First-principles data

Task: estimate the DD-RSH-CAM result for a F-on-O substitution (6-fold site) in Na4NpO5 (sodium neptunium oxide) (I4/m) (1 in every 15 substituted) (remark: doubtful).
Answer: calculated widest gap near the Fermi level 3.696 eV

Q: What does DFT (LDA) give for Sn7ZnO8 (Amm2)?
A: The calculated widest gap near the Fermi level is 0.661 eV and the calculated gap between filled and empty levels is 0.661 eV.

Task: estimate the rev-vdW-DF2 result for ordered Sc0.5In0.25Al0.25N (Cmmm).
Answer: calculated widest gap near the Fermi level 0.904 eV and calculated gap between filled and empty levels 0.904 eV

Experimentally, undoped Cu2ZnSiS4 (phase not stated) has an optical gap of 3.25 eV (300 K, unpolarized, absorption).
Task: estimate the DFT (r2SCAN) result for Ag substituting for Zn in Cu2ZnSiS4 (Pc) (1 in 4).
Answer: calculated widest gap near the Fermi level 2.107 eV and calculated gap between filled and empty levels 0.000 eV